First-principles data

With DFT-HSE06, we obtain for BaCuSn (P-6m2) a mean atomic volume of 30.7 Å3/atom. Calculations on Ga8P4As3Sb (P3m1) with DFT-HSE06 yield a mean atomic volume of 22.3 Å3/atom. Calculations on BaAlInSe2Te2 (Ama2) with DFT-PBEsol yield a mean atomic volume of 32.6 Å3/atom. With DFT-r2SCAN, we obtain for HgSn2ZnS4 (C2/m) a mean atomic volume of 22.8 Å3/atom. With vdW-DF3-opt1, we obtain for SrPb2Bi (P4/mmm) a mean atomic volume of 30.8 Å3/atom. Calculations on Pb4HgSe2Te3 (R3m) with r2SCAN-L yield a mean atomic volume of 31.9 Å3/atom. Calculations on NiCuAl2 (R3m) with DFT-PBEsol yield a mean atomic volume of 12.7 Å3/atom. Calculations on KGeSb (P3m1) with BEEF-vdW yield a mean atomic volume of 33.9 Å3/atom. With rMS-RPBEl, we obtain for Au2SnSb (R-3m) (-1.5% isotropic strain within the (11-20) plane) a mean atomic volume of 22.6 Å3/atom. Calculations on Hg2Cd2Se3Te (Pm) (-1.5% isotropic strain within the (100) plane) with DFT-r2SCAN yield a mean atomic volume of 30.2 Å3/atom. Calculations on LaAlS2 (P21/m) with TPSS yield a mean atomic volume of 21.5 Å3/atom. With r2SCAN+SOC, we obtain for AlB3Sb4 (R3m) a mean atomic volume of 20.7 Å3/atom. Calculations on Mg3ZnSe4 (Amm2) with DFT-PBEsol yield a mean atomic volume of 26.3 Å3/atom. With PET-OMAD-S (machine-learned potential), we obtain for CsK3Cl4 (Cmmm) (+3% isotropic strain within the (010) plane) a mean atomic volume of 34.8 Å3/atom. Calculations on Sc2SeS (R3m) with HISS yield a mean atomic volume of 18.7 Å3/atom. Calculations on cubic antiperovskite Ni3CuN with DFT (LDA) yield a mean atomic volume of 9.7 Å3/atom.